First-principles data

Task: estimate the DFT (r2SCAN) result for an arsenic–carbon defect pair (As_Si–C_Si) in 4H-CSi (4H polytype, charge +1, C1 symmetry, local vibrational mode: the 6th highest of 6 found about its light atoms, mainly a stretch of C-C, in a phonon gap) (remark: its lab check passed, but had no case like this; the defect has a further local mode, which wasn't calculated).
Answer: harmonic vibrational frequency shift on substituting ¹³C for the defect's ¹²C -4.2 cm⁻¹ and harmonic isotope shift ν(¹³C) − ν(¹²C) for one C neighbor 1.68 Å from the defect's C -12.2 cm⁻¹

Q: What does HSE06 on r2SCAN geometries give for an O atom (bonded to 3 Ga; 2.73 Å from the defect) at an O vacancy holding one H (charge +1; as H on metal; the missing O was bonded to 1 In and 2 Ga; nearest metals Ga at 1.7 Å, In at 2.2 Å, Ga at 2.5 Å, Zn at 3.0 Å and Ga at 3.5 Å) in low-density a-InGaZnO4 (ρ = 5.53 g/cm³) (remark: such values missed their lab check; a learned potential made the glass)?
A: The ¹⁷O C_Q is 5.17 MHz.

Q: What does B2GP-PLYP-D3(BJ)//ωB97X-D3(BJ) give for the gas-phase DI process e⁻ + NiCl2(OH2) → 2e⁻ + NiCl2⁺ + H2O (remark: not checked against measurements; a ground state's spin is unsure)?
A: The thermochemical threshold at 0 K is 12.23 eV.

Task: estimate the r2SCAN + a Boltzmann size-effect model result for Cu2HfIn (Fm-3m, cubic) (single-crystalline, (111) top surface, in-plane current with I ⟂ [10-1], specularity parameter p = 0 at all surfaces) (remark: not checked against measurements; its bulk resistivity comes from a calculation that missed its lab check).
Answer: thin-film resistivity at 295 K and 5 nm thickness 28.3 μΩ-cm, thin-film resistivity at 295 K and 10 nm thickness 20.2 μΩ-cm and thin-film resistivity at 295 K and 20 nm thickness 16.2 μΩ-cm

Task: estimate the scalar-relativistic Hartree-Fock result for an isolated pair of neutral He and Ir atoms (lowest electronic state found, spin-unrestricted) (remark: unlike r2SCAN's).
Answer: number of unpaired electrons (nα − nβ) at r = 1.5 Å 3 and number of unpaired electrons (nα − nβ) at r = 1.6 Å 3

Task: estimate the PBEsol on r2SCAN geometries result for the antiphase boundary on (110) in SZn (F-43m, cubic) (with in-plane displacement from the ideal configuration, p-type, carrier density 2×10²⁰ cm⁻³) (remark: not checked against measurements).
Answer: fault energy per unit area 2231 mJ/m²

Q: What does DFT (r2SCAN) give for a Ga atom (neighbours O at 1.82, 1.82 and 1.82 Å; nearest metal Zn at 2.97 Å; 1.83 Å from the defect) with the most spin in its sphere at an O vacancy (charge +1; the missing O was bonded to 1 Ga and 3 Zn; nearest metals Ga at 1.8 Å, Zn at 1.9 Å, Zn at 2.3 Å, Zn at 2.7 Å and Zn at 3.0 Å) in a-In–Ga–Zn–O with cation ratio In:Ga:Zn = 1:3:6 (remark: not checked against measurements; a learned potential made the glass; this method's Ga and In couplings were 30 to 70% too small in two measured radicals; the isotropic part lacks core polarization; this form is never the stable one in HSE06)?
A: The ⁶⁹Ga isotropic hyperfine coupling constant is 1060 MHz, the gallium-69 principal hyperfine value of least magnitude is 1002 MHz, the intermediate-magnitude ⁶⁹Ga A-tensor principal component is 1004 MHz and the ⁶⁹Ga hyperfine tensor eigenvalue of greatest magnitude is 1176 MHz.

Q: What does HISS give for an interstitial O2 molecule in amorphous In-Zn oxide (In:Zn = 2:1) (at a site beside a void where it rests at charge 0 as a triplet O2 molecule, with O bonded to no metal, and O bonded to no metal) (remark: a learned potential made the glass; not checked against measurements, and a related check on crystals missed; one site in one model)?
A: The (2-/0) thermodynamic transition level below the conduction band edge is 1.03 eV, the (-/0) thermodynamic transition level below the conduction band edge is 1.12 eV and the (2-/-) thermodynamic transition level below the conduction band edge is 0.93 eV.

Q: What does r2SCAN+rVV10 give for the reaction HfCp(NMe2)3 → C11H22HfN3* + H* (by C-H scission; HfCp(NMe2)3 = (cyclopentadienyl)tris(dimethylamido)hafnium) at a full inhibitor layer of methanethiol (bound by MeSH → CH3S* + ½ H2; 6.1 per nm²) on bare Cu(111) (1.48 nm² cell) (remark: not checked against measurements; other bonds change too; the inhibitors move aside, over an unknown barrier)?
A: The reaction energy with the products still adsorbed, referenced to the separated reactants is 0.61 eV.

Task: estimate the ωB97X-D3(BJ) result for TS(Ni(PF3)3 + SiH4 → NiH(SiH3)(PF3)3, gas-phase oxidative addition) (on the S = 1 surface).
Answer: length of the breaking Si–H bond 2.11 Å, MBO of the breaking Si–H bond 0.21, distance between the Ni and Si atoms of the bond being made 2.28 Å, Mayer bond order of the incipient Ni···Si bond 0.69, distance between the Ni and H atoms of the bond being made 1.59 Å and Mayer bond order of the incipient Ni···H bond 0.58

Task: estimate the r2SCAN+rVV10 result for a wurtzite-phase AlN(0001) film with top and bottom CoAl(110) electrodes shorted together (8 cation planes thick, CsCl-type CoAl strained to fit the film, abrupt single-domain model, at the interface that the polarization points away from) (remark: not checked against measurements).
Answer: interlayer spacing between the last cation layer of the film and the first electrode layer 2.51 Å, intralayer buckling of the electrode's 1st layer 0.13 Å, Bader charge per unit area of the electrode half nearer the interface 5.24 e/nm², mean Bader charge on the outermost nitrogen atoms of the film -2.24 e and maximum height of the film's N atoms above its outermost cation plane 0.64 Å

Q: What does r2SCAN+rVV10 give for a surface Si atom (bonded to 4 O, and to N of the adsorbate; 1.4 Å below the adsorbate-free surface's top heavy atom) beside intact adsorbed Hf(NEtMe)4 on amorphous SiO2 with 4.1 OH groups/nm² (0.69 nm⁻² coverage) (remark: one small patch, and a learned potential made the glass; the surface is metastable, as it has a lower form; at best metastable, as a reacted form is lower)?
A: The shortest Si–O bond is 1.68 Å, the largest bond length d(Si–O) is 1.84 Å and the Si–N bond length to the adsorbate is 1.86 Å.